HSE06 gives F on O's site next to F on O's site in alpha-Al2O3 (R-3c) (charge -1, spin 1/2, about C1 symmetry) (remark: this charge is never the stable one) a total spin population on the Al atoms of 0.66 electrons, a total spin population on the F atoms of 0.05 electrons and a total spin population on the O atoms of 0.29 electrons.